First-principles data

Crystal	Symmetry	Method	Remark	Result
Rb$_2$Si$_4$O$_9$	#176	G0W0 with the Bethe-Salpeter equation (from r2SCAN)	estimated for the indirect exciton, with the direct one at 7.85 eV	theoretical E$_g$^opt (G0W0+BSE) 7.47 eV
BiSiAsO$_5$	#2	G0W0 with the Bethe-Salpeter equation (from r2SCAN)	-	theoretical E$_g$^opt (G0W0+BSE) 5.03 eV; lowest direct exciton energy (G0W0+BSE) 5.06 eV; theoretical binding energy of the exciton associated with the optical gap 1.07 eV
Ca$_3$CdO$_4$	#221	G0W0 with the Bethe-Salpeter equation (from r2SCAN)	estimated for the indirect exciton, with the direct one at 3.73 eV	theoretical E$_g$^opt (G0W0+BSE) 2.79 eV
BaPbTi$_2$O$_6$	#107	G0W0 with the Bethe-Salpeter equation (from r2SCAN)	estimated for the indirect exciton, with the direct one at 3.35 eV	theoretical E$_g$^opt (G0W0+BSE) 3.27 eV
sodium gallate	#62	G0W0 with the Bethe-Salpeter equation (from r2SCAN)	-	theoretical E$_g$^opt (G0W0+BSE) 4.78 eV; lowest direct exciton energy (G0W0+BSE) 4.79 eV; theoretical binding energy of the exciton associated with the optical gap 0.55 eV
scandium aluminate perovskite	#62	G0W0 with the Bethe-Salpeter equation (from r2SCAN)	estimated for the indirect exciton, with the direct one at 6.95 eV	theoretical E$_g$^opt (G0W0+BSE) 6.79 eV
Sn$_3$Si$_2$O(PO$_4$)$_6$	#148	G0W0 with the Bethe-Salpeter equation (from r2SCAN)	-	theoretical E$_g$^opt (G0W0+BSE) 6.81 eV; lowest direct exciton energy (G0W0+BSE) 6.81 eV; theoretical binding energy of the exciton associated with the optical gap 1.15 eV
Pd(SeO$_3$)$_2$	#14	G0W0 with the Bethe-Salpeter equation (from r2SCAN)	estimated for the indirect exciton, with the direct one at 2.24 eV	theoretical E$_g$^opt (G0W0+BSE) 2.10 eV